NaFeH3 in P63/mmc, (11-20) surface, 7.5 Å film | r²SCAN (remark: doubtful: it includes the strain energy of another functional's geometry) | surface energy γ: 0.42 J m-2
Cu3Al4 in R3m, (11-20) surface, 4.1 Å film | HSE06 (remark: doubtful: it includes the strain energy of another functional's geometry) | surface energy γ: 1.14 J m-2